Computed values

PBE with spin-orbit coupling, by independent particles and with the shift to HSE06's gap gives Bi3 I2 O4 Tl1 [Amm2] (gap: HSE06, wavelength: 1550, thickness: 500) an independent-particle electronic dielectric constant ε_∞ with SOC of 7.13.
PBE with spin-orbit coupling, by independent particles and with the shift to HSE06's gap gives PbCO3 [R3m] (gap: HSE06, wavelength: 589, thickness: 500) an independent-particle electronic dielectric constant ε_∞ with SOC of 4.22.
PBE with spin-orbit coupling, by independent particles and with the shift to HSE06's gap predicts that Au1 Ga1 O3 [Pmma] (gap: HSE06, wavelength: 589, thickness: 500) has an independent-particle electronic dielectric constant ε_∞ with SOC of 5.26.
PBE with spin-orbit coupling, by independent particles and with the shift to HSE06's gap predicts that alpha-bismuth triborate (gap: HSE06, wavelength: 589, thickness: 500) has an independent-particle electronic dielectric constant ε_∞ with SOC of 3.47.